First-principles data

formula	system	functional	remark	result
TiN(111)/orthorhombic Hf0.5Zr0.5O2/TiN(111) stack	N atom (bonded to 6 Ti at 2.13 to 2.17 Å; 3.0 Å from the defect's centre; 3.5 Å into the electrode from the electrode's outer plane that the polarization points towards) at O on N's site (3.5 Å into the electrode from the electrode's outer plane that the polarization points towards) in a stack	r²SCAN ΔSCF	atoms' shifts narrowly missed their lab check; one small model of the interface; the stack's own moments are left out	core-level N 1s binding energy (from the Fermi level, calibrated to one measured line) 397.12 eV; core-level N 1s binding-energy shift (relative to the mean line inside the electrode without the defect) 0.06 eV
ruthenium (0001) bearing a complete H adlayer in the fcc positions	N atom (in a molecule with no bond to the surface; bonded to N and C) of intact adsorbed benzotriazole, coverage 0.99 × 10¹⁴ cm⁻²	RPBE ΔSCF on r²SCAN+rVV10 geometries	its lab check passed, but had no case like this; a charge-transfer final state, so the main line may lie higher	core-level N 1s binding energy (from the Fermi level, calibrated to one measured line) 398.70 eV
hydroxylated monoclinic ZrO2(-111), with 4.5 bridging OH per nm²	N atom (in C4H12N2Zr; bonded to 2 C and Zr; accepting an H bond from O) of the adsorbed product of the step O-H* + O-Zr(NMe2)3* → (O)2Zr(NMe2)2* + HNMe2 (earlier: Zr(NMe2)4 binds at O-H and loses NMe2 as HNMe2), coverage 0.75 per nm²	HSE06 ΔSCF on r²SCAN+rVV10 geometries	its lab check passed, but had no case like this; the product may have lower forms	core-level N 1s binding energy (from the vacuum level of the adsorbate-free surface, calibrated to one measured line) 402.34 eV
hydroxyl-covered β-Ga2O3(010) slab with 5.8 terminal and 5.8 bridging OH per nm² of surface	N atom (in C8H26HfN4; bonded to H, 2 C and Hf; donating an H bond to O; one of 2 alike) of reacted Hf(NMe2)4 (turned into C8H26HfN4 (with H2 from the slab, on O)), coverage 0.73 × 10¹⁴ cm⁻²	r²SCAN ΔSCF on r²SCAN+rVV10 geometries	its lab check passed, but had no case like this; other products may be lower	core-level N 1s binding energy (from the vacuum level of the adsorbate-free surface, calibrated to one measured line) 404.69 eV
HfO2(001) (monoclinic, aminated, 3.8 bridging NH2 + 3.8 bridging OH per nm²)	N atom (in C8H25N4Sn; bonded to 2 C and Sn, and to Hf of the surface) of reacted Sn(NMe2)4 (turned into C8H25N4Sn (with H from the slab, on Hf and N)), coverage 0.95 × 10¹⁴ cm⁻²	PBEsol ΔSCF on r²SCAN+rVV10 geometries	its lab check passed, but had no case like this; the surface is metastable, as it has a lower form; other products may be lower	core-level N 1s binding energy (from the vacuum level of the adsorbate-free surface, calibrated to one measured line) 402.53 eV
OH-terminated α-cristobalite SiO2(101) bearing 4.9 single Si–OH groups per square nanometer	N atom (in C6H20N4Ta; bonded to 2 C and Ta; accepting an H bond from O) of the adsorbed product of the step O-Ta(NMe2)4* + NH3 → O-Ta(NH2)(NMe2)3* + HNMe2 (earlier: Ta(NMe2)5 binds at O-H and loses NMe2 as HNMe2), coverage 0.61 × 10¹⁴ cm⁻²	PBEsol ΔSCF on r²SCAN+rVV10 geometries	its lab check passed, but had no case like this; the product may have lower forms	core-level N 1s binding energy (from the vacuum level of the adsorbate-free surface, calibrated to one measured line) 404.32 eV
clean, symmetrically dimerized (2×1) diamond(100) surface	N atom (in C4H12NSi; bonded to 2 C and Si) of reacted SiMe3(NMe2) (split into C4H12NSi (on C) and CH3 (on C)), coverage 0.99 × 10¹⁴ cm⁻²	HSE06 ΔSCF on r²SCAN+rVV10 geometries	its lab check passed, but had no case like this; other products may be lower	core-level N 1s binding energy (from the vacuum level of the adsorbate-free surface, calibrated to one measured line) 404.04 eV
hydroxylated hexagonal La2O3(0001), with 10.0 OH per nm²	N atom (in C6H18N3Ta; bonded to 2 C and Ta; N-C 1.44 Å, N-Ta 2.08 Å; one of 2 alike) of the adsorbed product of the step O-H* + O-Ta(NMe2)4* → (O)2Ta(NMe2)3* + HNMe2 (earlier: Ta(NMe2)5 binds at O-H and loses NMe2 as HNMe2), coverage 0.83 per nm²	PBEsol ΔSCF on r²SCAN+rVV10 geometries	its lab check passed, but had no case like this; one of several forms of this termination; the surface is metastable, as it has a lower form; the product may have lower forms; a little less sure, as it converged slowly	core-level N 1s binding energy (from the vacuum level of the adsorbate-free surface, calibrated to one measured line) 400.94 eV
bilayer of a-Al2O3 on top of a-InGaZn4O7	added N atom (bonded to 4 Zn at 1.88 to 1.93 Å; 2.1 Å into the amorphous InGaZn4O7 from the interface) at an O vacancy with added N (charge -1; 2.1 Å into the amorphous InGaZn4O7 from the interface) in a stack	r²SCAN ΔSCF on HSE06 geometries	atoms' shifts narrowly missed their lab check; one small model of the interface	core-level N 1s binding energy (from the valence band maximum of amorphous InGaZn4O7, calibrated to one measured line) 393.79 eV
hydroxylated (001) surface of anatase TiO2 with 4.7 terminal OH groups per nm²	N atom (bonded to 3 Si, and to Ti of the surface) of intact adsorbed trisilylamine, coverage 0.78 × 10¹⁴ cm⁻²	HSE06 ΔSCF on r²SCAN+rVV10 geometries	its lab check passed, but had no case like this; the real surface's full reconstruction is left out	core-level N 1s binding energy (from the vacuum level of the adsorbate-free surface, calibrated to one measured line) 403.24 eV
(NH2 + H)/Si(100)-(2×1) (one pair per dimer, all NH2 on one side of the row)	surface N atom (bonded to H and Si, and to In of the adsorbate; level with the adsorbate-free surface's top heavy atom) beside the adsorbed product of the step N-H* + InMe3 → N-InMe2* + CH4, coverage 0.85 × 10¹⁴ cm⁻²	HSE06 ΔSCF on r²SCAN+rVV10 geometries	its lab check passed, but had no case like this; the product may have lower forms	core-level N 1s binding energy (from the vacuum level of the adsorbate-free surface, calibrated to one measured line) 400.76 eV
bare TiN(100) surface	N atom (in C4H12NSi; bonded to H, C and Si, and to Ti of the surface) of the adsorbed product of the step SiH2(NHtBu)2 → SiH2(NHtBu)* + NHtBu*, coverage 0.86 × 10¹⁴ cm⁻²	r²SCAN ΔSCF on r²SCAN+rVV10 geometries	its lab check passed, but had no case like this; the program warned about the relaxation's electronic state; the product may have lower forms; the hole is probably overscreened in this small cell	core-level N 1s binding energy (from the Fermi level, calibrated to one measured line) 399.82 eV; core-level N 1s binding-energy shift (relative to the substrate's own line) 2.60 eV; final-state (screening) part of the N 1s shift (relative to the substrate's own line) 1.44 eV
bare Pt(111) surface	N atom (in C6H18HfN3; bonded to 2 C and Hf, and to Pt of the surface) of the adsorbed product of the step Hf(NMe2)4 → Hf(NMe2)3* + NMe2*, coverage 0.94 × 10¹⁴ cm⁻²	r²SCAN ΔSCF on r²SCAN+rVV10 geometries	its lab check passed, but had no case like this; the program warned about the relaxation's electronic state; the product may have lower forms	core-level N 1s binding energy (from the Fermi level, calibrated to one measured line) 398.31 eV
a-Al2O3 (7.2 OH/nm²)	N atom (bonded to 2 C and Zr) of intact adsorbed ZrCp(NMe2)3, coverage 0.45 × 10¹⁴ cm⁻²	HSE06 ΔSCF on r²SCAN+rVV10 geometries	its lab check passed, but had no case like this; one small patch, and a learned potential made the glass; the surface is metastable, as it has a lower form; at best metastable, as a reacted form is lower; a bond of the surface opens	core-level N 1s binding energy (from the vacuum level of the adsorbate-free surface, calibrated to one measured line) 403.47 eV
unpassivated germanium (100) in the p(2×2) tilted-dimer structure	N atom (bonded to 2 C and Hf, and to Ge of the surface; one of 2 alike) of intact adsorbed Hf(NMe2)4, coverage 0.78 × 10¹⁴ cm⁻²	PBEsol ΔSCF on r²SCAN+rVV10 geometries	its lab check passed, but had no case like this	core-level N 1s binding energy (from the vacuum level of the adsorbate-free surface, calibrated to one measured line) 403.82 eV
bare GaN(10-10) surface	surface N atom (bonded to 3 Ga, and to C of the adsorbate; 0.1 Å below the adsorbate-free surface's top heavy atom) beside intact adsorbed HCOOH, coverage 1.01 × 10¹⁴ cm⁻²	r²SCAN ΔSCF on r²SCAN+rVV10 geometries	its lab check passed, but had no case like this; at best metastable, as a reacted form is lower	core-level N 1s binding energy (from the vacuum level of the adsorbate-free surface, calibrated to one measured line) 401.99 eV; core-level N 1s binding-energy shift (relative to the substrate's own line) 0.20 eV; initial-state part of the N 1s shift (relative to the substrate's own line) -0.33 eV; final-state (screening) part of the N 1s shift (relative to the substrate's own line) 0.53 eV